Compound; Symmetry; Case; Functional; Remark; Result
amorphous SiO2 with 4.1 OH per nm²; -; Al atom (bonded to 3 N, and to O of the surface) of intact adsorbed Al(NMe2)3, coverage 0.69 per nm²; HSE06 ΔSCF on r2SCAN+rVV10 geometries; "its lab check passed, but had no case like this; one small patch, and a learned potential made the glass; the surface is metastable, as it has a lower form; its calibration, in a metal, may not carry over; at best metastable, as a reacted form is lower"; BE(Al 2p3/2) relative to E_vac of the surface prior to adsorption (single-line experimental calibration) 79.38 eV
3-layer MoSe2 with AbA BcB AbA stacking; -; sites lettered from the bottom, anions in capitals, doped by two symmetric gates, carriers at 300 K, atoms held fixed; rev-vdW-DF2 with spin-orbit coupling; "not checked against measurements; rough if the carriers fill a light pocket"; "Fermi level measured upward from the valence band edge for a 2D hole concentration of 3×10¹³ cm⁻² -63 meV; Fermi level measured upward from the valence band edge for a 2D hole concentration of 1×10¹³ cm⁻² -7 meV; Fermi level measured upward from the valence band edge for a 2D hole concentration of 0.3×10¹³ cm⁻² 33 meV; electron chemical potential referenced to the conduction band minimum (CBM) at n2D = 0.3×10¹³ cm⁻² -63 meV; electron chemical potential referenced to the conduction band minimum (CBM) at n2D = 1×10¹³ cm⁻² -29 meV; electron chemical potential referenced to the conduction band minimum (CBM) at n2D = 3×10¹³ cm⁻² 6 meV"
rhombohedral barium metatitanate; -; substitutional strontium impurity at the barium site; r2SCAN; this charge state isn't settled; strontium Bader net charge at a total defect charge of +2 1.65 e
InGaZnO4 in the amorphous phase; -; O atom (neighbours In at 2.07 Å (which has 5 O), In at 2.11 Å (5 O), In at 2.18 Å (6 O)), defect-free, quenched sample 2, 1 eV broadening, energy scale calibrated to ZnO's measured peak; r2SCAN with a full core hole; "such values missed their lab check; a learned potential made the glass"; "O K-edge onset energy (σ = 0.25 Mb) 531.23 eV; normalized first moment of the O K-edge XAS spectrum over 528–548 eV 538.28 eV; energy position of peak 1 of 4 in the O K-edge X-ray absorption near-edge structure 532.7 eV; E_peak (O K-edge XAS, 2nd of 4 peaks) 536.5 eV; O K-edge photoabsorption peak location (no. 3 of 4) 539.1 eV; photon energy of the 4th of 4 absorption maxima at the oxygen K edge 543.6 eV"
removal of one chlorine atom from an isolated InFCl2 molecule to leave InFCl; -; -; ωB97M-V//ωB97X-D3(BJ); not checked against measurements; dissociation energy at 0 K 3.66 eV
LuPdAl; P-62m; r2SCAN structure; r2SCAN; -; ⟨vF⟩ 5.68 ×10⁵ m/s
clean β-Si3N4(0001) surface; -; "band of the antisymmetric deformation of CH3 bonded to C (mixed with the antisymmetric deformation of CH3 bonded to N; scissor of CH2 bonded to C and N; 10 modes per cell) at the reacting site after the step Hf(NEtMe)4 → Hf(NEtMe)3* + NEtMe*, 1.5 nm² cell"; PBEsol; "not checked against measurements; the product may have lower forms; rough, from few k-points"; total in-plane IR intensity per cell (both components added) 140 km/mol
C adlayer on the mixed Al/Ni-terminated NiAl(110) surface; -; 0.94 nm² cell; rev-vdW-DF2; "the surface itself rearranges; lies above a mixture of thinner and denser layers in rev-vdW-DF2"; "eΦ at an adsorbate coverage of 5.3 per nm² 5.03 eV; average Bader charge per adsorbate at a coverage of 5.3 nm⁻² -1.67 e"